Simulation summary

Formula & Space group & Case & Theory & Remark & Result \\
\hline
the reaction NH3* → NH2* + H* on Ru(0001) precovered with 1.3 dmpd per nm² & - & 1.59 nm² cell, dmpd: 2,4-dimethylpentadienyl & rev-vdW-DF2 & this method missed its lab check on clean surfaces' barriers; the clean surface's cell may differ in width & transition-state energy relative to that on the clean surface, both referenced to the gas phase 0.19 eV \\
cyclo[C(CHCH)CHCHCHCH]_ad + O_ad → cyclo[C(CHCH)CCHCHCH]_ad + OH_ad on the (211) surface of Ir & - & - & rev-vdW-DF2 & this method missed its lab check & activation energy relative to the separately adsorbed reactants 1.92 eV \\
amorphous Al2O3 with 7.2 OH per nm² & - & reaction OH* + Hhfac → hfac* + H2O (Hhfac = hexafluoroacetylacetone (enol)), 1.11 nm² cell, gas at 10 Pa & transition-state theory on ωB97M-V//r2SCAN+rVV10 & r2SCAN+rVV10 missed its lab check on sticking probabilities; no saddle was found; one patch of a glass that a learned potential made; the slab has a lower form; with estimated vibrations & log10 of the net turnover frequency in s⁻¹ at 150 °C, neglecting competing reactions 3.1; log10 of the net turnover frequency in s⁻¹ at 250 °C, neglecting competing reactions 2.8; log10 of the net turnover frequency in s⁻¹ at 350 °C, neglecting competing reactions 2.6; log10 of the net turnover frequency in s⁻¹ at 450 °C, neglecting competing reactions 2.4 \\
initially bare Cu(100), after adsorbing 15.8 Cl per nm² & - & reaction 1/2 Cl2(g) → Cl(surface), 1.01 nm² cell & rev-vdW-DF2//r2SCAN+rVV10 & r2SCAN+rVV10 missed its lab check; a rebuilt layer, which a real surface needn't reach & mean reaction energy between zero coverage and this coverage -1.40 eV; mean reaction energy between 11.8 nm⁻² and this coverage -0.84 eV \\
cubic Al2Pd & Fm-3m, no. 225 & - & DFT-r2SCAN & not checked against measurements & G/A (ballistic) across (001) 0.963 ×10¹⁵ S/m²; G/A (ballistic) across (110) 0.924 ×10¹⁵ S/m²; G/A (ballistic) across (111) 0.974 ×10¹⁵ S/m²; direction-averaged specific Sharvin conductance 0.954 ×10¹⁵ S/m² \\
gas-phase protolysis Ru(C2H5)Cp(CO)2 + CH3OH → Ru(CH3O)Cp(CO)2 + C2H6 & - & - & ωB97X-D3(BJ) & - & entropy of the singlet transition state relative to the separated reactants at 298 K and 1 bar -168.9 J/(mol K); zero-point energy of the singlet transition state relative to the separated reactants -10.1 kJ mol⁻¹ \\
the aqueous equilibrium [Al(H3SiO4)(H2O)5]²⁺ ⇌ [Al(H3SiO4)(OH)(H2O)4]⁺ + H⁺ & - & ligand, in any protonation state: silicate & PBE0-D3(BJ)/SMD//B3LYP-D4 with 12 explicit outer waters & the same calculation in ωB97M-V/SMD missed its lab check; the method's mean absolute error on like measurements is 2.2 log units & negative base-10 logarithm of the acid dissociation constant at 25 °C 3.1 \\
amorphous InGaO_x (In/Ga = 1/1) & - & O atom (bonded to 2 In and 2 Ga; 3.17 Å from the defect) at interstitial H (charge +1; as a hydroxyl; nearest metals Ga at 2.4 Å, In at 2.6 Å, In at 2.6 Å, In at 2.9 Å and In at 3.2 Å) & LAK on r2SCAN geometries & such values missed their lab check; a learned potential made the glass & C_Q(¹⁷O) 3.47 MHz \\